{"compound": "interstitial oxygen at an asymmetric 64° grain boundary in hexagonal close-packed ruthenium, boundary planes (8 -9 1 12)/(3 2 -5 -18)", "system": "site ranked 116 of 159 from the most stable by a learned potential, 0.8 solute atoms per nm²", "method": "PBEsol", "remark": "not checked against measurements", "solute segregation energy with respect to the most stable solute site in bulk Ru (negative for attraction) [eV]": -0.56}